Simulation summary

Calculations on trigonal BaHg2P2 (P-3m1, no. 164) with r2SCAN yield an atomic volume of 26 Å³/atom.
Calculations on monoclinic Cd3Te7Zn4 (Cm, no. 8) with Stillinger-Weber (force field) yield an atomic volume of 31 Å³/atom.
Calculations on hexagonal AsC2CuMn4 (P-6m2, no. 187) with r2SCAN+rVV10 yield an atomic volume of 11 Å³/atom.
Calculations on rhombohedral Co3GaMn2S8 (R-3m, no. 166) with r2SCAN (remark: not the ground state) yield an atomic volume of 17 Å³/atom.